We ran transition-state theory on ωB97M-V//r²SCAN+rVV10 on the etch step (*Si)2(*SiH)Si(OH) + H2O(g) → (*Si)2Si(OH)2 + *SiH2 (H2O breaking the Si-Si dimer bond) on Si(100)-(2×1), with one OH and one H on each dimer, and every OH on the same side of the row (1.18 nm² cell) (remark: r2SCAN+rVV10 missed its lab check on barriers) and found that its log10 of the rate in s⁻¹ at which a free site reacts over the barrier with the gas at 1 Torr, 25 °C is -14.3, its log10 of the rate in s⁻¹ at which a free site reacts over the barrier with the gas at 1 Torr, 250 °C is -7.5, its log10 of the rate in s⁻¹ at which a free site reacts over the barrier with the gas at 1 Torr, 600 °C is -3.8, its log10 k_ads→TS (s⁻¹) at 25 °C, adsorbed state as reactant is -12.8, its log10 k_ads→TS (s⁻¹) at 250 °C, adsorbed state as reactant is -2.2 and its log10 k_ads→TS (s⁻¹) at 600 °C, adsorbed state as reactant is 3.4.

We ran transition-state theory on rev-vdW-DF2//r²SCAN+rVV10 on the reaction O-H* + HfI4 → O-HfI3* + HI (first ligand exchange) on silanol-terminated SiO2(101) in the α-cristobalite structure, αOH = 4.9 OH/nm² (single silanols only) (1.63 nm² cell) (remark: r2SCAN+rVV10 missed its lab check on barriers; a lower path may exist; the products lie above the transition state) and found that its decadic logarithm of the rate per available site in 1/s, from the gas phase over the barrier, at 1 Torr and 200 °C is 3.5, its decadic logarithm of the rate per available site in 1/s, from the gas phase over the barrier, at 1 Torr and 300 °C is 2.7, its decadic logarithm of the rate per available site in 1/s, from the gas phase over the barrier, at 1 Torr and 400 °C is 2.1, its log10 k_ads→TS (k in s⁻¹) at 100 °C is 7.6, its log10 k_ads→TS (k in s⁻¹) at 200 °C is 8.5 and its log10 k_ads→TS (k in s⁻¹) at 300 °C is 9.1.

When the reaction SiH3CH3(g) → SiH2CH3* + H* (dissociative adsorption) at two bonded surface atoms (bare Ge and bare Ge) on otherwise H-covered Ge(110) (1.36 nm² cell) is calculated with transition-state theory on rev-vdW-DF2//r²SCAN+rVV10 (remark: r2SCAN+rVV10 missed its lab check on barriers), the decadic logarithm of the rate per available site in 1/s, from the gas phase over the barrier, at 1 Torr and 300 °C is -3.1, the decadic logarithm of the rate per available site in 1/s, from the gas phase over the barrier, at 1 Torr and 400 °C is -2.4, the decadic logarithm of the rate per available site in 1/s, from the gas phase over the barrier, at 1 Torr and 500 °C is -1.8, the log10 k_ads→TS (k in s⁻¹) at 300 °C is 4.7, the log10 k_ads→TS (k in s⁻¹) at 400 °C is 5.8 and the log10 k_ads→TS (k in s⁻¹) at 500 °C is 6.6.

We ran transition-state theory on rev-vdW-DF2//r²SCAN+rVV10 on the etch step (*Ge)(*Si)GeCl2 + HCl(g) → (*Si)GeCl3 + *GeH (HCl breaking the Ge-Ge back bond; once the site has reacted with 1 Cl2) on Si0.5Ge0.5(100)-(2×1), with one Cl on each dimer atom (at the Ge that starts bonded to Cl at 2.18, Cl at 2.27, Si at 2.44 and Ge at 2.52 Å, whose 2.52 Å bond breaks, 1.22 nm² cell) (remark: r2SCAN+rVV10 missed its lab check on barriers; includes the strain of a crowded layer; one random arrangement of the alloy) and found that its log base 10 of the number of barrier crossings per second per open site from the gas at 25 °C and 1 Torr is -16.3, its log base 10 of the number of barrier crossings per second per open site from the gas at 250 °C and 1 Torr is -7.8, its log base 10 of the number of barrier crossings per second per open site from the gas at 600 °C and 1 Torr is -3.1 and its log10 of the elementary-step rate constant in s⁻¹ from the adsorbed state at T = 25 °C is -9.7.

We ran transition-state theory on RPBE//r²SCAN+rVV10 on the ligand transfer O* + SF4 → O-SF3* + F*, which hands F to a top Cu atom (originally bonded to 1 O) on bare Cu2O(111) (1.24 nm² cell) (remark: not checked against measurements; a barrierless path may exist; much of the barrier may be the way back from a partly reacted state) and found that its log10 of the rate in s⁻¹ at which a free site reacts over the barrier with the gas at 1 Torr, 150 °C is -6.5, its log10 of the rate in s⁻¹ at which a free site reacts over the barrier with the gas at 1 Torr, 250 °C is -4.9, its log10 of the rate in s⁻¹ at which a free site reacts over the barrier with the gas at 1 Torr, 350 °C is -3.8, its log10 k_ads→TS (s⁻¹) at 150 °C, adsorbed state as reactant is 3.3, its log10 k_ads→TS (s⁻¹) at 250 °C, adsorbed state as reactant is 5.1 and its log10 k_ads→TS (s⁻¹) at 350 °C, adsorbed state as reactant is 6.3.

When the reaction AsH3(g) → AsH2* + H* (dissociative adsorption) at two atoms of one trimer (bare As and bare As) on clean GaAs (111)B substrate with the (2×2) surface structure (1.66 nm² cell) is calculated with transition-state theory on rev-vdW-DF2//r²SCAN+rVV10 (remark: r2SCAN+rVV10 missed its lab check on barriers), the decadic logarithm of the rate per available site in 1/s, from the gas phase over the barrier, at 1 Torr and 400 °C is -9.2, the decadic logarithm of the rate per available site in 1/s, from the gas phase over the barrier, at 1 Torr and 550 °C is -6.9, the decadic logarithm of the rate per available site in 1/s, from the gas phase over the barrier, at 1 Torr and 700 °C is -5.3, the log10 k_ads→TS (k in s⁻¹) at 400 °C is -1.3 and the log10 k_ads→TS (k in s⁻¹) at 550 °C is 1.1.

We ran transition-state theory on r²SCAN+rVV10 on the reaction PH3(g) + H* → PH2* + H2(g) (exchange with a surface group; the two bonds swap partners) at a surface Si atom on H-covered Si(001)-2×1, with one P atom just under the site (2.36 nm² cell) (remark: not checked against measurements) and found that its decadic logarithm of the rate per available site in 1/s, from the gas phase over the barrier, at 1 Torr and 400 °C is -9.3, its decadic logarithm of the rate per available site in 1/s, from the gas phase over the barrier, at 1 Torr and 600 °C is -6.2, its decadic logarithm of the rate per available site in 1/s, from the gas phase over the barrier, at 1 Torr and 800 °C is -4.3 and its decadic logarithm of the rate per available site in 1/s, from the gas phase over the barrier, at 1 Torr and 1000 °C is -2.9.

We ran transition-state theory on rev-vdW-DF2//r²SCAN+rVV10 on the etch step (*N)2(*NH)Si(CF3) + HCl(g) → (*N)2(*NH)SiCl + CHF3(g) (HCl replacing CF3) on β-Si3N4(0001) with NH2 and NH coverages of 6.0 and 6.0 nm⁻² (1.50 nm² cell) (remark: r2SCAN+rVV10 missed its lab check on barriers) and found that its log base 10 of the number of barrier crossings per second per open site from the gas at 25 °C and 1 Torr is -27.5, its log base 10 of the number of barrier crossings per second per open site from the gas at 250 °C and 1 Torr is -14.3, its log base 10 of the number of barrier crossings per second per open site from the gas at 600 °C and 1 Torr is -7.2, its log10 of the elementary-step rate constant in s⁻¹ from the adsorbed state at T = 25 °C is -21.4 and its log10 of the elementary-step rate constant in s⁻¹ from the adsorbed state at T = 250 °C is -7.1.

We ran transition-state theory on rev-vdW-DF2//r²SCAN+rVV10 on the ligand transfer O* + SO2Cl2 → O-SO2Cl* + Cl*, which hands Cl to a top Hf atom (originally bonded to 5 O) on bare amorphous HfO2 (1.19 nm² cell) (remark: not checked against measurements; one patch of a glass that a learned potential made; this method's largest rise lies between other states) and found that its log10 of the rate in s⁻¹ at which a free site reacts over the barrier with the gas at 1 Torr, 150 °C is 4.6, its log10 of the rate in s⁻¹ at which a free site reacts over the barrier with the gas at 1 Torr, 250 °C is 3.8, its log10 of the rate in s⁻¹ at which a free site reacts over the barrier with the gas at 1 Torr, 350 °C is 3.2, its log10 k_ads→TS (s⁻¹) at 150 °C, adsorbed state as reactant is 7.9, its log10 k_ads→TS (s⁻¹) at 250 °C, adsorbed state as reactant is 8.6 and its log10 k_ads→TS (s⁻¹) at 350 °C, adsorbed state as reactant is 9.2.

When the reaction C3H8(g) → CH(CH3)2* + H* (dissociative adsorption; CH(CH3)2 goes to the Ga adatom and H to the N rest atom) at an adatom and the nearest rest atom (bare Ga and bare N) on clean GaN(000-1)-2×2 with Ga adatoms (1.05 nm² cell) is calculated with transition-state theory on rev-vdW-DF2//r²SCAN+rVV10 (remark: r2SCAN+rVV10 missed its lab check on barriers), the decadic logarithm of the rate per available site in 1/s, from the gas phase over the barrier, at 1 Torr and 700 °C is -1.6, the decadic logarithm of the rate per available site in 1/s, from the gas phase over the barrier, at 1 Torr and 900 °C is -0.9, the decadic logarithm of the rate per available site in 1/s, from the gas phase over the barrier, at 1 Torr and 1100 °C is -0.4, the log10 k_ads→TS (k in s⁻¹) at 700 °C is 7.4, the log10 k_ads→TS (k in s⁻¹) at 900 °C is 8.3 and the log10 k_ads→TS (k in s⁻¹) at 1100 °C is 8.9.

We ran transition-state theory on HSE06-D3(BJ)//r²SCAN+rVV10 on the ligand transfer O* + COF2 → O-COF* + F*, which hands F to a top Mo atom (originally bonded to 6 O) on bare α-MoO3(010) (1.29 nm² cell) (remark: not checked against measurements; the slab may be too thin) and found that its log10 of the rate in s⁻¹ at which a free site reacts over the barrier with the gas at 1 Torr, 150 °C is -19.1, its log10 of the rate in s⁻¹ at which a free site reacts over the barrier with the gas at 1 Torr, 250 °C is -15.2, its log10 of the rate in s⁻¹ at which a free site reacts over the barrier with the gas at 1 Torr, 350 °C is -12.6, its log10 k_ads→TS (s⁻¹) at 150 °C, adsorbed state as reactant is -10.3, its log10 k_ads→TS (s⁻¹) at 250 °C, adsorbed state as reactant is -6.1 and its log10 k_ads→TS (s⁻¹) at 350 °C, adsorbed state as reactant is -3.3.

When the etch step CF4(g) → CF3 (on 1 Ni) + F (on 1 Si) (CF4 breaking its C-F bond) on clean Pnma-NiSi(010) (shortest cell edge along b) (1.13 nm² cell) is calculated with transition-state theory on RPBE//r²SCAN+rVV10 (remark: not checked against measurements; the surface is metastable, as it has a lower form), the log10 of the rate in s⁻¹ at which a free site reacts over the barrier with the gas at 1 Torr, 25 °C is -21.5, the log10 of the rate in s⁻¹ at which a free site reacts over the barrier with the gas at 1 Torr, 250 °C is -10.9 and the log10 of the rate in s⁻¹ at which a free site reacts over the barrier with the gas at 1 Torr, 600 °C is -5.1.